Computed values

| Formula | Space group | System | Functional | Remark | Result |
|---|---|---|---|---|---|
| tantalum disulfide | Cmcm, orthorhombic | - | LDA | - | density of states N(E) averaged over approximately E_F ± 0.4 eV 0.654 states/eV per atom |
| Ba2Ga7Sn | P-4m2 | neutral Ga interstitial, 30-atom cell, from the pure elements | r²SCAN | doubtful: two programs disagree under PBEsol | energy of formation 1.98 eV |
| Mg5HfAg4 | P4/mmm, tetragonal | - | r²SCAN | - | density of states N(E) averaged over approximately E_F ± 0.4 eV 0.424 states/eV per atom |
| tantalum nitride (110) surface | I4_1md, tetragonal | film thickness 5.1 Å | r²SCAN | - | ionisation energy 3.23 eV |
| LaZnAl (110) surface | C2/m, monoclinic | film thickness 15.8 Å | GGA-PBEsol | - | calculated band gap 0.00 eV |
| Pt2Au | I4/mmm, tetragonal | - | GGA-PBEsol | - | volume per atom 15.7 A^3/atom |
| BaYCo4P4 | P4/mmm | (101) surface, 10.6 Å film | PET-OMat-S (machine-learned potential) | - | surface energy γ 0.99 J m-2 |
| RbLi2BiCl6 | R-3 | - | HSE | - | ΔH_f -1.63 eV atom⁻¹ |